First-principles data

LAK on r2SCAN geometries predicts that an O atom (bonded to 2 Ga; 3.94 Å from the defect) at interstitial H (charge -1; as a hydroxyl; nearest metals Ga at 2.3 Å, Zn at 2.5 Å, Zn at 2.8 Å, Ga at 2.9 Å and In at 2.9 Å) in amorphous oxide with a metal composition of In:Ga:Zn = 2:3:1 (remark: such values missed their lab check; a learned potential made the glass; it may ionize in a larger cell; metals trap two of the electrons, and in HSE06 such forms are almost never as stable as charge +1) has a nuclear quadrupole coupling constant C_Q of ¹⁷O of 4.99 MHz.